First-principles data

At the HSE06 + SOC level, Al<sub>2</sub>Si<sub>2</sub>Sr<sub>3</sub> in Immm shows a undoped Seebeck coefficient (a, 300 K) of -9 μV/K, a undoped Seebeck coefficient (a, 600 K) of -18 μV/K, a undoped Seebeck coefficient (a, 900 K) of -24 μV/K, a undoped Seebeck coefficient (b, 300 K) of 9 μV/K, a undoped Seebeck coefficient (b, 600 K) of 14 μV/K and a undoped Seebeck coefficient (b, 900 K) of 17 μV/K.